Calculated properties

## CuBa$_2$F$_6$ in Cmce
r²SCAN and HSE06 results
highest polar longitudinal frequency: 555 cm-1

## tolovkite (IrSbS)
DFT-r2SCAN results
powder d: 13.4 pm/V
largest d with pump and harmonic polarised alike: 18.4 pm/V
refractive index: 3.813
Miller ratio: 0.005 pm/V

## AlCdGd$_3$S$_7$ in P6$_3$
r²SCAN and HSE06 results
largest shear thickness coupling k2: 3.0 %
largest clamped film e31f: 0.45 C/m²
largest harvesting figure: 1.4 GPa

## ZnF$_3$ in R$\bar{3}$c, temperature: 300 K
DFT-r2SCAN results
remark: metallic, and in good metals electrons carry most of the heat; the lattice part leaves out scattering by electrons, so may be too high
lattice thermal conductivity within one 100 nm grain (a): 3.8 W/(m K)
lattice thermal conductivity within one 100 nm grain (b): 3.8 W/(m K)
lattice thermal conductivity within one 100 nm grain (c): 5.8 W/(m K)

## double perovskite TaLa$_2$NaO$_6$
DFT-r2SCAN results
remark: without LO-TO splitting
highest zone-center phonon frequency: 737 cm-1

## TiZrSbP in P6$_3$mc
PBEsol + SOC results
plasma energy: 2.1 eV
root mean square Fermi speed: 0.34 ×10⁶ m/s
coupling weighted logarithmic mean phonon energy: 21 meV
coupling weighted root mean square phonon energy: 27 meV
lambda times mean square phonon energy: 97 meV²
phonon energy below which half of lambda lies: 26 meV

## HoPS in Pnma
DFT-r2SCAN results
static dielectric constant: 18.4

## Y2Ag3BiS6 in C2/m
DFT-r2SCAN results
highest polar longitudinal frequency: 288 cm-1

## CaAg2PdF6 in C2/m, electrons
r²SCAN + SOC results
remark: The undoped crystal's own electrons and holes change the coefficient by 10 μV/K or more up to 10¹⁸ per cm³ at 900 K, and the second set's often at heavier doping and lower temperature too. Those values hang on the gap, and on giving electrons and holes the same relaxation time. r2SCAN usually makes a gap too narrow. HSE06 gives these bands a gap of 3.35 eV; The electrons are so heavy that they may hop rather than move in bands, which the calculation assumes
Seebeck coefficient at 600 K (doping 1e+18 per cm³): -830 μV/K
Seebeck coefficient at 600 K (doping 1e+19 per cm³): -631 μV/K
Seebeck coefficient at 600 K (doping 1e+20 per cm³): -432 μV/K
Seebeck coefficient at 600 K (doping 1e+21 per cm³): -229 μV/K

## VNiO$_3$ in P$\bar{1}$
r²SCAN+U results
rms displacement at 298 K (O, a): 0.067 Å
rms displacement at 298 K (O, b): 0.069 Å
rms displacement at 298 K (O, c): 0.072 Å

## Bi$_4$Pd$_4$Hf$_3$ in I$\bar{4}$2m
DFT-r2SCAN results
remark: signs depend on the cell's orientation
piezoelectric strain coefficient (d14): 2.3 pC/N
piezoelectric strain coefficient (d36): 1.9 pC/N

## Mg$_4$B$_6$O$_{13}$ in I$\bar{4}$3m, p-type carriers
r²SCAN + SOC results
remark: The holes are so heavy that they may hop rather than move in bands, which the calculation assumes
Seebeck coefficient at 600 K (doping 1e+18 per cm³): 865 μV/K
Seebeck coefficient at 600 K (doping 1e+19 per cm³): 666 μV/K
Seebeck coefficient at 600 K (doping 1e+20 per cm³): 468 μV/K
Seebeck coefficient at 600 K (doping 1e+21 per cm³): 268 μV/K

## In7Te10 in R32
r²SCAN and r²SCAN+rVV10 results
highest polar longitudinal frequency: 198 cm-1

## double perovskite InCa$_2$SbO$_6$, temperature: 300 K
DFT-r2SCAN results
cubic forces at classical thermal displacements percent of harmonic: 15
four phonon percent of heat carrying phonons scattering: 13
tunnelling percent of conductivity: 11

## ZnS in P63mc
DFT-r2SCAN results
remark: signs depend on the cell's orientation
second-harmonic coefficient (d33): 11.5 pm/V
second-harmonic coefficient (d31): -5.60 pm/V

## manganese tetraboride in Immm
DFT-r2SCAN results
remark: has imaginary modes
most imaginary phonon frequency: -176 cm-1
highest phonon frequency: 994 cm-1